gas-phase reaction [V(OEt)4]2 → 2 V(OEt)4 by a collision-limit estimate on ωB97M(2)//PBE0-D3(BJ) (remark: not checked against measurements; a ground state's spin is unsure) -> maximum possible log10 k∞ at 200 °C, k∞ in s⁻¹ 8.2, maximum possible log10 k∞ at 300 °C, k∞ in s⁻¹ 10.6, maximum possible log10 k∞ at 400 °C, k∞ in s⁻¹ 12.2
gas-phase reaction TeH(NHMe) → TeH + NHMe by a collision-limit estimate on ωB97M(2)//PBE0-D3(BJ) (remark: not checked against measurements; spin-orbit coupling is treated only roughly) -> maximum possible log10 k∞ at 200 °C, k∞ in s⁻¹ -3.9, maximum possible log10 k∞ at 300 °C, k∞ in s⁻¹ -0.2, maximum possible log10 k∞ at 400 °C, k∞ in s⁻¹ 2.4
gas-phase reaction GeCl3(acac) → GeCl3 + acac, acac: acetylacetonato by a collision-limit estimate on ωB97M-V//PBE0-D3(BJ) (remark: not checked against measurements) -> maximum possible log10 k∞ at 200 °C, k∞ in s⁻¹ -10.9, maximum possible log10 k∞ at 300 °C, k∞ in s⁻¹ -5.4, maximum possible log10 k∞ at 400 °C, k∞ in s⁻¹ -1.5
gas-phase reaction SnCl(OiPr)3 → SnCl(OiPr)2 + OiPr by a collision-limit estimate on PBE0-D3(BJ) (remark: not checked against measurements) -> maximum possible log10 k∞ at 200 °C, k∞ in s⁻¹ -11.9, maximum possible log10 k∞ at 300 °C, k∞ in s⁻¹ -6.1, maximum possible log10 k∞ at 400 °C, k∞ in s⁻¹ -2.1
gas-phase reaction CoCp2 → CoCp + Cp by a collision-limit estimate on PBE0-D3(BJ) (remark: not checked against measurements; a ground state's spin is unsure) -> maximum possible log10 k∞ at 200 °C, k∞ in s⁻¹ -18.0, maximum possible log10 k∞ at 300 °C, k∞ in s⁻¹ -11.4, maximum possible log10 k∞ at 400 °C, k∞ in s⁻¹ -6.7
gas-phase reaction VCl3(OH) → VCl3 + OH by a collision-limit estimate on ωB97M-V//PBE0-D3(BJ) (remark: not checked against measurements; unsure, as CCSD(T) disagrees) -> maximum possible log10 k∞ at 200 °C, k∞ in s⁻¹ -19.1, maximum possible log10 k∞ at 300 °C, k∞ in s⁻¹ -12.7, maximum possible log10 k∞ at 400 °C, k∞ in s⁻¹ -8.3
gas-phase reaction [W(OH)5]2 → 2 W(OH)5 by a collision-limit estimate on r2SCAN-D4//PBE0-D3(BJ) (remark: not checked against measurements; a ground state's spin is unsure) -> maximum possible log10 k∞ at 200 °C, k∞ in s⁻¹ 9.2, maximum possible log10 k∞ at 300 °C, k∞ in s⁻¹ 11.1, maximum possible log10 k∞ at 400 °C, k∞ in s⁻¹ 12.5
the gas-phase reaction Zn(iPr)2 → Zn(iPr) + iPr by a collision-limit estimate on ωB97M-V//PBE0-D3(BJ) (remark: not checked against measurements) -> maximum possible log10 k∞ at 200 °C, k∞ in s⁻¹ -7.5, maximum possible log10 k∞ at 300 °C, k∞ in s⁻¹ -2.7, maximum possible log10 k∞ at 400 °C, k∞ in s⁻¹ 0.7
gas-phase reaction LaBr2 → LaBr + Br by a collision-limit estimate on ωB97M-V//PBE0-D3(BJ) (remark: not checked against measurements; spin-contaminated; a ground state's spin is unsure) -> maximum possible log10 k∞ at 200 °C, k∞ in s⁻¹ -32.7, maximum possible log10 k∞ at 300 °C, k∞ in s⁻¹ -24.4, maximum possible log10 k∞ at 400 °C, k∞ in s⁻¹ -18.5
gas-phase reaction SiF2(OH)2 → SiF2(OH) + OH by a collision-limit estimate on r2SCAN-D4//PBE0-D3(BJ) (remark: not checked against measurements) -> maximum possible log10 k∞ at 200 °C, k∞ in s⁻¹ -42.6, maximum possible log10 k∞ at 300 °C, k∞ in s⁻¹ -32.0, maximum possible log10 k∞ at 400 °C, k∞ in s⁻¹ -24.6
gas-phase reaction CBr → C + Br by a collision-limit estimate on r2SCAN-D4//PBE0-D3(BJ) (remark: not checked against measurements) -> maximum possible log10 k∞ at 200 °C, k∞ in s⁻¹ -23.2, maximum possible log10 k∞ at 300 °C, k∞ in s⁻¹ -16.5, maximum possible log10 k∞ at 400 °C, k∞ in s⁻¹ -11.8
gas-phase reaction Cr(Me-amd)3 → Cr(Me-amd)2 + Me-amd, Me-amd: N,N'-dimethylacetamidinato by a collision-limit estimate on ωB97M-V//PBE0-D3(BJ) (remark: not checked against measurements) -> maximum possible log10 k∞ at 200 °C, k∞ in s⁻¹ -10.8, maximum possible log10 k∞ at 300 °C, k∞ in s⁻¹ -5.5, maximum possible log10 k∞ at 400 °C, k∞ in s⁻¹ -1.8